At the PBE level, the (1 0 0) surface of orthorhombic CoMnAs2 in #31 (film thickness 5.2 Å) shows a mean distance to the closest neighbouring atom of 2.342 Å, a distance between the top and bottom atomic planes of the slab of 3.737 Å and a minimum nearest-neighbour distance of 2.264 Å.